Formula, Space group, System, Functional, Remark, Result
ordered Sn0.25Ge0.75Te(110), #31, "terminated by a half-occupied layer of Te, with Ge beneath, from the bulk band edges", r2SCAN+rVV10, -, EA 3.97 eV
KAgHfTe2Se, P21/m, "Ni on Hf's site, in the growth that favours it most", r2SCAN+rVV10 with HSE06 band edges, further charges may be stable, formation energy (EF = Eg/2) 1.17 eV